At the r2SCAN0 level, Ca4Zn2Cd2As3P (space group Pm) (remark: doubtful: it includes the strain energy of another functional's geometry) shows a mixing energy relative to Ca2ZnCdP2 and Ca2ZnCdAs2 in the P2/m structure of 3.961 meV atom⁻¹.
At the r2SCAN0 level, ordered CaZn0.5Cd0.5As0.5P0.5 (space group Pm) (remark: doubtful: it includes the strain energy of another functional's geometry) shows a mixing energy relative to Ca2ZnCdP2 and Ca2ZnCdAs2 in the P2/m structure of 3.015 meV atom⁻¹.
According to r2SCAN, ordered CaZn0.5Cd0.5As0.25P0.75 (space group Pm) has a mixing energy relative to Ca2ZnCdP2 and Ca2ZnCdAs2 in the P2/m structure of 0.276 meV atom⁻¹.